chalcopyrite-type zinc germanium phosphide | HSE | cell parameter a: 5.475 Å | lattice constant c: 10.736 Å [measured: a = 5.465, c = 10.771 Å (chalcopyrite, 298 K)]
PtSe2 [P-3m1] | HSE (remark: it relaxed far from the starting structure) | E<sub>f</sub>: -0.49 eV/atom